DFT results

r2SCAN meta-GGA run on orthorhombic Nd₄O₄Se₃ (Amm2) finished: vibrational free energy (50 K) = 42 meV/atom, vibrational free energy (100 K) = 39 meV/atom, vibrational free energy (200 K) = 22 meV/atom, vibrational free energy (298 K) = -3 meV/atom, vibrational free energy (600 K) = -124 meV/atom, vibrational free energy (1000 K) = -341 meV/atom
r2SCAN+U run on triclinic Co(VO)₂(PO₄)₂·4H₂O (P-1) finished: vibrational free energy (50 K) = 155 meV/atom, vibrational free energy (100 K) = 154 meV/atom, vibrational free energy (200 K) = 147 meV/atom, vibrational free energy (298 K) = 136 meV/atom, vibrational free energy (600 K) = 74 meV/atom, vibrational free energy (1000 K) = -53 meV/atom
r2SCAN meta-GGA run on orthorhombic Mg₂ZnSb₂ (Ibam) finished: vibrational free energy (50 K) = 23 meV/atom, vibrational free energy (100 K) = 17 meV/atom, vibrational free energy (200 K) = -8 meV/atom, vibrational free energy (298 K) = -44 meV/atom, vibrational free energy (600 K) = -200 meV/atom, vibrational free energy (1000 K) = -466 meV/atom
r2SCAN meta-GGA run on TlHPO3 (P21/c) finished: vibrational free energy (50 K) = 109 meV/atom, vibrational free energy (100 K) = 105 meV/atom, vibrational free energy (200 K) = 89 meV/atom, vibrational free energy (298 K) = 68 meV/atom, vibrational free energy (600 K) = -29 meV/atom, vibrational free energy (1000 K) = -206 meV/atom
r2SCAN meta-GGA run on orthorhombic lanthanum aluminate (Imma) finished: vibrational free energy (50 K) = 69 meV/atom, vibrational free energy (100 K) = 68 meV/atom, vibrational free energy (200 K) = 60 meV/atom, vibrational free energy (298 K) = 45 meV/atom, vibrational free energy (600 K) = -36 meV/atom, vibrational free energy (1000 K) = -200 meV/atom
r2SCAN meta-GGA run on Y₂Si₃O₃N₄ melilite finished: vibrational free energy (50 K) = 92 meV/atom, vibrational free energy (100 K) = 91 meV/atom, vibrational free energy (200 K) = 85 meV/atom, vibrational free energy (298 K) = 72 meV/atom, vibrational free energy (600 K) = 4 meV/atom, vibrational free energy (1000 K) = -138 meV/atom
r2SCAN meta-GGA run on tetragonal strontium hydride bromide (P4/nmm) finished: vibrational free energy (50 K) = 65 meV/atom, vibrational free energy (100 K) = 60 meV/atom, vibrational free energy (200 K) = 41 meV/atom, vibrational free energy (298 K) = 14 meV/atom, vibrational free energy (600 K) = -104 meV/atom, vibrational free energy (1000 K) = -316 meV/atom
r2SCAN meta-GGA run on triclinic Cu₂InAlSeS₃ (P1) finished: vibrational free energy (50 K) = 37 meV/atom, vibrational free energy (100 K) = 33 meV/atom, vibrational free energy (200 K) = 16 meV/atom, vibrational free energy (298 K) = -12 meV/atom, vibrational free energy (600 K) = -140 meV/atom, vibrational free energy (1000 K) = -367 meV/atom
r2SCAN meta-GGA run on Ca2CuZn2P3 (P63/mmc) finished: vibrational free energy (50 K) = 36 meV/atom, vibrational free energy (100 K) = 34 meV/atom, vibrational free energy (200 K) = 18 meV/atom, vibrational free energy (298 K) = -8 meV/atom, vibrational free energy (600 K) = -129 meV/atom, vibrational free energy (1000 K) = -349 meV/atom
r2SCAN+rVV10 run on orthorhombic K₃MoO(SH)S₃ (Pmn2₁) finished: vibrational free energy (50 K) = 54 meV/atom, vibrational free energy (100 K) = 50 meV/atom, vibrational free energy (200 K) = 31 meV/atom, vibrational free energy (298 K) = 2 meV/atom, vibrational free energy (600 K) = -126 meV/atom, vibrational free energy (1000 K) = -351 meV/atom
r2SCAN meta-GGA run on K2NiF4-type Rb₂MgF₄ (I4/mmm) finished: vibrational free energy (50 K) = 41 meV/atom, vibrational free energy (100 K) = 38 meV/atom, vibrational free energy (200 K) = 22 meV/atom, vibrational free energy (298 K) = -3 meV/atom, vibrational free energy (600 K) = -122 meV/atom, vibrational free energy (1000 K) = -338 meV/atom
r2SCAN+rVV10 run on orthorhombic Sn(SCN)F (Pnma) finished: vibrational free energy (50 K) = 68 meV/atom, vibrational free energy (100 K) = 63 meV/atom, vibrational free energy (200 K) = 45 meV/atom, vibrational free energy (298 K) = 18 meV/atom, vibrational free energy (600 K) = -101 meV/atom, vibrational free energy (1000 K) = -314 meV/atom